DFT results

Crystal; Symmetry; Method; Calculated bandgap energy [eV]
Ba3GaO4F; I4/mcm; HSE06; 5.67
radium magnesium protactinium oxide (Ra₂MgPaO₆); Fm3̄m; HSE06; 0.00
rubidium thallium iron iodide (RbTlFe₂I₈); C2/m; HSE06; 2.18
titanium iron silicide (Ti₆FeSi₂); P6̄2m; r2SCAN; 0.00
Y2SbAs; P63/mmc; HSE06; 0.00
HgAs; R-3m; HSE06; 0.27
ytterbium hydride (Yb₃H₈); P3̄1m; HSE06; 0.16
YPd2Sb; Fm-3m; HSE06; 0.00
Zn₃GeTe₂F₆; C2; r2SCAN; 2.43
La₂NCl; R3̄m; r2SCAN; 0.00
C7H16N2O4S; P-1; r2SCAN+rVV10; 4.93
Tl2AgCrS4; C2/c; HSE06; 0.23